| crystal | case | functional | remark | segregation energy relative to the most stable bulk Ru site (negative = bound) [eV] |
|---|---|---|---|---|
| interstitial O at the asymmetric 86° grain boundary (8 -9 1 5)/(4 -3 -1 -15) in hcp Ru | site ranked 3 of 143 from the most stable by a learned potential, 0.97 solute atoms per nm² | RPBE | not checked against measurements | -1.96 |